Calculated properties

With RPBE//r2SCAN+rVV10, we obtain for the reaction H(g) → H(surface) on rearranged bare β-Si3N4(0001) after hydrogen adsorption to a coverage of 18.7 nm⁻² (surface unit cell of 1.50 nm²) (remark: not checked against measurements; a rebuilt layer, which a real surface needn't reach; its edge-sharing tetrahedra may be unusually reactive) an average reaction energy from zero to this coverage of -2.86 eV.

Calculations on a surface Cu atom (bonded to 9 Cu, and to Ru of the adsorbate; level with the adsorbate-free surface's top heavy atom) beside intact adsorbed RuCpEt(CO)2 on adsorbate-free Cu(111) (adsorbed at a surface density of 1.14 × 10¹⁴ per cm²) with RPBE ΔSCF on r2SCAN+rVV10 geometries (remark: its lab check passed, but had no case like this) yield a BE(Cu 2p3/2) relative to the Fermi edge with single-line experimental calibration of 932.64 eV and a Cu 2p3/2 binding energy shift relative to the substrate peak of -0.17 eV.

Calculations on the reaction CH3CH2OH* → CH3CH2O* + H* on Rh(111) precovered with 3.0 PF3 per nm² (1.01 nm² cell) with rev-vdW-DF2 (remark: this method missed its lab check on clean surfaces' barriers) yield an energy barrier for the surface reaction from the adsorbed initial state of 0.84 eV, a reverse activation barrier from the separately adsorbed products of 1.04 eV and a ΔE_TS relative to the clean surface (gas-phase reference for both) of -0.07 eV.

Calculations on F⁻ attack on a VO(OH)2-OVO(OH)2 cluster representing V2O5 with V–O bond rupture in aqueous medium (microsolvated by 3 extra waters, 1 mol/L etchant, metal binds the entering ligand first) with PBE0-D3(BJ)/SMD//B3LYP-D4 (remark: this method missed its lab check; the change with temperature is unreliable; the vibrations don't confirm a saddle; the metal has fewer neighbors than in many solids, so may react far more easily than its film; the metal may hold too few waters; ωB97M-V's barriers on metals are below measured ones; forms with a further bridge, which can be much lower, were left out) yield a log₁₀(k_TST/s⁻¹) per bond (80 °C, [etchant] = 1 M) of 4.1.

Calculations on dissociation of adsorbed Mo((CH3)3CN)2(N(CH3)2)2 into Mo((CH3)3CN)(N(CH3)2)2 and (CH3)3CN, both adsorbed, on molybdenum (321) precovered by 7.8 O atoms per square nanometre (1.67 nm² surface supercell) with harmonic transition-state theory on r2SCAN+rVV10//rev-vdW-DF2 (remark: the same calculation in rev-vdW-DF2 missed its lab check on clean surfaces' barriers; the layer rearranges into a higher form than its reference, and a lower one may exist; it may split as it lands; may be too fast, as any rise to the separated fragments isn't counted) yield a log₁₀ of the forward rate constant k_f (s⁻¹) at 200 °C of 8.0, a log₁₀ of the forward rate constant k_f (s⁻¹) at 300 °C of 9.1 and a log₁₀ of the forward rate constant k_f (s⁻¹) at 400 °C of 9.9.

With CCSD(T)//ωB97X-D3(BJ), we obtain for the gas-phase proton-transfer reaction GeCl2(NH2)2 + NH3 → GeCl(NH2)3 + HCl an enthalpy of reaction at 298 K of 51.6 kJ mol⁻¹.

With LAK with a full core hole on r2SCAN geometries, we obtain for an O atom (neighbours Ga at 1.87 Å (which has 5 O), Ga at 1.92 Å (3 O), Zn at 1.93 Å (4 O); 3.07 Å from the defect) at an O vacancy (charge 0; the missing O was bonded to 3 Ga; nearest metals Ga at 1.6 Å, Ga at 1.7 Å, Ga at 2.4 Å, Ga at 2.8 Å and Zn at 3.1 Å) in amorphous Ga-Zn-O with Ga:Zn = 2:1 (remark: such values missed their lab check; a learned potential made the glass; includes a lasting rearrangement of the glass) an E_onset(with defect) − E_onset(without defect) for the same atom's O K-edge absorption of -0.43 eV and a defect-induced shift of the same atom's O K-edge absorption centroid of 0.08 eV.

Calculations on a surface O atom (bonded to H and 2 Hf, and to Ta of the adsorbate; 0.1 Å above the adsorbate-free surface's top heavy atom) beside the adsorbed product of the step O-H* + Ta(NtBu)(NEt2)3 → O-Ta(NtBu)(NEt2)2* + HNEt2 on hydroxylated m-HfO2(001) at a bridging OH coverage of 7.6 nm⁻² (adsorbed at a surface density of 0.95 × 10¹⁴ per cm²) with r2SCAN+rVV10 (remark: the product may have lower forms) yield an interatomic distance between bonded O and H atoms of 0.96 Å, a distance from O to its nearest bonded Hf neighbour of 2.17 Å, a longest O-Hf bond distance of 2.37 Å and an O–Ta bond length to the adsorbate of 2.17 Å.

Calculations on the gas-phase dissociation Te(OH)(OtBu) → Te(OH) + OtBu with CCSD(T)//ωB97X-D3(BJ) (remark: not checked against measurements) yield a bond cleavage energy at 0 K of 2.57 eV.

Calculations on interstitial Al in alpha-Al2O3 (space group R-3c) (net spin 0 μB at charge +3 and 1 μB at charge +2) with DD-r2SCAN (remark: one charge is never the lowest (negative U)) yield a (2+/3+) thermodynamic transition level above the valence band edge of 8.02 eV and a (2+/3+) thermodynamic transition level below the conduction band edge of 2.13 eV.

With HSE06 ΔSCF on r2SCAN+rVV10 geometries, we obtain for an O atom (bonded to H and C; donating an H bond to O) of intact adsorbed acetylacetone (enol) on bare Si(111) reconstructed 2×2 with adatoms and rest atoms (adsorbed at a surface density of 0.65 × 10¹⁴ per cm²) (remark: not checked against measurements; the real surface's full reconstruction is left out; at best metastable, as a reacted form is lower) an oxygen 1s core-level binding-energy shift relative to O bonded to H and C in gaseous Hacac of -1.89 eV.

Calculations on one impact of a neutral 25 eV Ar atom on α-quartz SiO2(0001) with a geminal silanol density of 9.7 nm⁻² (incident along the normal, aimed at a point 0.1 Å from the highest Si atom, on a line that passes 1.36 Å from O at the top and 1.42 Å from O 0.2 Å below the top, slab at 0 K, at the moment of the greatest force on the projectile) with RPBE on r2SCAN geometries (remark: not checked against measurements; one trajectory, not a mean) yield a relative potential energy (reference: substrate at rest, projectile far from the surface) of 11.54 eV.

With r2SCAN-D4//ωB97X-D3(BJ), we obtain for the WCl4(NiPr2) + Cl⁻ channel of DEA to gaseous WCl5(NiPr2) (remark: not checked against measurements) a thermochemical reaction threshold ΔE(0 K) of -1.36 eV.

With r2SCAN, we obtain for rhenium on the gallium site (Re_Ga) in CuAu-ordered Ga0.5Al0.5As (space group P-4m2, tetragonal) (alloy with ordered site occupancies) (remark: the spin is unsure) a N_unpaired (q = +2) of 2, a N_unpaired (q = +1) of 1, a N_unpaired (q = 0) of 0.0, a N_unpaired (q = -1) of 1, a local magnetic moment on the Re atom in charge state +2, within its PAW sphere of 1.49 μB and a local magnetic moment on the Re atom in charge state +1, within its PAW sphere of 0.78 μB.

With RPBE//rev-vdW-DF2, we obtain for the dissociation of adsorbed CH3CH(CH3)OH into adsorbed CH3C(CH3)OH and H on C2H5-precovered Ru(0001) (4.9 C2H5 per nm²) (1.02 nm² surface supercell) (remark: the layer has a lower arrangement that the search missed; the search may have missed a lower arrangement of the layer; the reactant is unbound in this method, so this means little) an energy barrier for the surface reaction from the adsorbed initial state of 1.76 eV.

Calculations on a surface W atom (bonded to O and 10 W, and to O of the adsorbate; 1.2 Å below the adsorbate-free surface's top heavy atom; one of 2 alike) beside reacted HCOOH (split into CH2O (on W) and O (on W)) on W(110) with one threefold-site O atom per two top-layer W atoms (2×1 periodicity) (adsorbed at a surface density of 0.88 × 10¹⁴ per cm²) with r2SCAN on r2SCAN+rVV10 geometries (remark: other products may be lower) yield a Bader atomic charge q(W) in the electronic ground state of 0.76 e, a final-state Bader charge of W, including the core-hole charge of 0.21 e and a range of initial-state W 4f7/2 core-level shifts among like atoms (max − min) of 0.17 eV.

With r2SCAN+rVV10, we obtain for the reaction Si-O + H2 → Si-H + H-O of one molecule with one Si-O bond in amorphous ZrSiO4 network (product state of a bond of 1.67 Å taken as typical, attacked Si having 4 O neighbours, leaving O having 1 Si and 2 Zr neighbours at 126° and 129° from the bond) (remark: a learned potential made the glass) an interatomic distance from the attacked Si center to the leaving-group O of 2.88 Å, a Si(attacked)–H(attacking, from the molecule) distance of 1.49 Å, an interatomic distance between the reacting molecule's attacking H and the migrating H of 1.17 Å and an interatomic distance between the departing O and the migrating H of 1.01 Å.

Calculations on antimony on the nitrogen site (Sb_N) in AlN (net spin moment: 0 μB for charge 0, 1 μB for charge -1) with DD-r2SCAN (remark: such barriers missed their lab check, and real ones can be far lower) yield a classical electron capture barrier at charge 0 from the configuration coordinate diagram of 0.11 eV.

Calculations on HCOOH on Ir(111) with 7.8 preadsorbed CO per nm² (1.03 nm² surface supercell) with r2SCAN+rVV10//rev-vdW-DF2 (remark: the same calculation in rev-vdW-DF2 missed its lab check on clean surfaces) yield an adsorption energy E_ads (negative = bound) of -0.80 eV and an adsorption energy penalty vs. the clean surface (positive = weaker binding) of 0.17 eV.

Calculations on the reaction Si-O + CH3OH → Si-OCH3 + H-O of one molecule with one Si-O bond in amorphous Si2N2O network (at the bond with the most stable TS found) with r2SCAN+rVV10 (remark: barely checked against measurements; a learned potential made the glass; probably about 0.2 eV too low, to judge by coupled cluster on molecules; the attacked bond doesn't fully break) yield a reaction barrier measured from the molecule's most stable state beside the bond of 0.58 eV.

Calculations on the reaction Hf(CH3O)(MeCp)2(CH3)(NH2)* → Hf(CH3O)(MeCp)2(CH3)* + NH2* on Hf/N-terminated HfN(100) with rev-vdW-DF2 (remark: this method missed its lab check) yield an energy barrier for the surface reaction from the adsorbed initial state of 1.09 eV.

With rev-vdW-DF2, we obtain for Al(Me-amd)(C2H5)2* → Al(C2H5)2* + Me-amd* on Al/Ru-terminated RuAl(110) (Me-amd: N,N'-dimethylacetamidinate) a transition-state Al–N bond length for the bond being broken of 2.39 Å, a magnitude of the imaginary frequency at the transition state in the rigid-slab approximation of 70 1/cm, a net QTAIM charge on the adsorbate in the transition state of 0.07 e and a ZPE(TS) − ZPE(reactant state) of 0.00 eV.

With rev-vdW-DF2//r2SCAN+rVV10, we obtain for the reaction Ga* + 3 F* + 3 HBr(g) → Ga vacancy + GaBr3(g) + 3 HF(g) at a top Ga atom (originally bonded to 5 F) on fivefold site of GaF3(01-12) (surface unit cell of 2.01 nm²) (remark: r2SCAN+rVV10 missed its lab check on which materials etch) a net reaction energy per atom removed of 2.21 eV.

Calculations on interstitial Zn in IrO2 (space group P42/mnm) with RPBE on r2SCAN geometries (remark: not checked against measurements) yield an E_sol(Zn) vs. bulk Zn of 2.23 eV.